zinc blende stannous telluride; DFT (PBEsol); E − E(I4/mmm): 287.8 meV/atom
NbSn (R-3m); DFT-LDA (remark: doubtful: it includes the strain energy of another functional's geometry); E − E(I4/mmm): 121.9 meV/atom